DFT results

## monoclinic ordered Sc0.125Al0.875N [Cm], substitutional C on the Sc site, chemically ordered alloy
G0W0@r2SCAN + r2SCAN relaxation energies results
remark: a charge may not be stable; the host's gap may be too narrow; not converged with the cell's size; not checked against measurements
(0/−) CTL above the VBM: 4.40 eV